{"compound": "the reaction acac* + HI* → Hacac* + I* on Ru(0001)", "system": "Hacac: acetylacetone (enol), acac: acetylacetonate", "method": "rev-vdW-DF2", "I-H bond length in the transition state (breaking bond) [angstrom]": 1.72, "d_TS(O-H), forming bond [angstrom]": 1.98, "rigid-slab imaginary frequency at the first-order saddle point, given as a positive number [cm-1]": 75, "q_Bader(ads) at the TS [e]": -1.00, "ZPE correction to the forward barrier [eV]": -0.01}